amorphous indium gallium zinc oxide with an atomic ratio of In:Ga:Zn = 4:1:1, O atom (bonded to 2 In and 1 Ga; to 2 In, 1 Ga and 1 Zn without the defect; 3.52 Å from the defect) at interstitial H (charge +1; as a hydroxyl; nearest metals Zn at 2.3 Å, In at 2.6 Å, Ga at 2.7 Å, In at 2.7 Å and In at 2.9 Å); DFT (r2SCAN) (remark: not checked against measurements; a learned potential made the glass; includes a lasting rearrangement of the glass; without the cell's charged background, about 0.2 eV higher per unit of positive charge; with the core hole its sign may differ); O 1s BE shift (initial state only) vs. mean O BE of the defect-free film: 0.09 eV; defect-induced initial-state shift in the O 1s binding energy of the same atom: -0.27 eV
amorphous Ga-Zn mixed oxide with a molar Ga-to-Zn ratio of 1:1, O atom (of a hydroxyl; neighbours Ga at 1.85 Å (which has 4 O), Ga at 1.88 Å (4 O); H at 1.028 Å; 1.03 Å from the defect) at interstitial H (charge +1; as a hydroxyl; nearest metals Ga at 2.4 Å, Ga at 2.5 Å, Ga at 2.5 Å, Zn at 2.6 Å and Zn at 2.7 Å); r2SCAN ΔSCF (remark: a learned potential made the glass; without the cell's charged background, about 0.2 eV higher per unit of positive charge); O 1s BE shift vs. mean O BE of the defect-free film: 1.99 eV